## the reaction SiCl3* → SiCl2* + Cl* on Si-terminated PtSi(011) (axes b < a < c)
harmonic transition-state theory on r2SCAN+rVV10//rev-vdW-DF2 results
remark: the same calculation in rev-vdW-DF2 missed its lab check on barriers
log10 of the forward rate constant in s⁻¹ (200 °C): 7.6
log10 of the forward rate constant in s⁻¹ (300 °C): 8.5
log10 of the forward rate constant in s⁻¹ (400 °C): 9.1
log10 of the backward rate constant in s⁻¹ (300 °C, per site at unit coverages): 5.5

## reaction Al(CH3)* → Al* + CH3* on Al/Sc-terminated Al3Sc(111) precovered with 13.8 Al per nm², simulation cell of 1.16 nm² in the surface plane
harmonic transition-state theory on r2SCAN+rVV10//rev-vdW-DF2 results
remark: the same calculation in rev-vdW-DF2 missed its lab check on clean surfaces' barriers
log10 of the forward rate constant in s⁻¹ (200 °C): 1.7
log10 of the forward rate constant in s⁻¹ (300 °C): 3.5
log10 of the forward rate constant in s⁻¹ (400 °C): 4.8
log10 of the backward rate constant in s⁻¹ (300 °C, per site at unit coverages): 7.7

## reaction Cu(hfac)* + H* → Cu* + Hhfac* on Cu(111), Hhfac: hexafluoroacetylacetone (enol), hfac: hexafluoroacetylacetonate
harmonic transition-state theory on RPBE//rev-vdW-DF2 results
remark: the saddle has no imaginary mode on a rigid slab; the saddle is only one stage's, and another may be higher; DFT didn't follow the whole path
log10 of the forward rate constant in s⁻¹ (200 °C, per site at unit coverages): -10.7
log10 of the forward rate constant in s⁻¹ (300 °C, per site at unit coverages): -6.7
log10 of the forward rate constant in s⁻¹ (400 °C, per site at unit coverages): -3.9
log10 of the backward rate constant in s⁻¹ (300 °C, per site at unit coverages): -0.3

## surface reaction Al(CH3)2F_ads → Al(CH3)2_ads + F_ads on single-crystal Rh(211)
harmonic transition-state theory on rev-vdW-DF2 results
remark: this method missed its lab check on barriers; the barrier may be far too high, as the path may not begin at the reactant's lowest pose
log10 of the forward rate constant in s⁻¹ (200 °C): -0.7
log10 of the forward rate constant in s⁻¹ (300 °C): 1.7
log10 of the forward rate constant in s⁻¹ (400 °C): 3.4
log10 of the backward rate constant in s⁻¹ (300 °C, per site at unit coverages): 8.7
log10 of the reaction probability per collision from the gas (300 °C): 0.0